ScNi2Al3 in P-3m1 / DFT (PBEsol) (remark: doubtful: the cell and its end members may not have kept one structure) / formation energy referenced to the Pm-3m phases of ScAl and NiAl 75.41 meV/atom